First-principles data

Formula & Symmetry & Functional & Formation energy [eV/atom] & observed \\
\hline
hexagonal MnHoO3 & P63cm & revPBE & -2.55 & - \\
pyrite-type MnTe2 & Pa-3 & revTPSS & -0.15 & formation enthalpy -123.4 kJ/mol (cubic, 298 K) \\